Simulation summary

GGA-PBEsol run on diffusion of the pair of substitutional Mg and a vacancy on Si sites along the Σ11 (113)[1-10] symmetric tilt grain boundary in fluorite NiSi2 (remark: not checked against measurements) finished: segregation energy from the same defect in bulk NiSi2 (negative if bound) = -1.28 eV